Calculated properties

| Crystal | Space group | Method | Result |
|---|---|---|---|
| ordered Ga₀.₂₅Al₀.₇₅As₀.₇₅Sb₀.₂₅ | Cm | mTASK | mean electron mass 0.28 m_e |
| Ca₂PdGe | Amm2 | PBEsol | bulk modulus 46 GPa |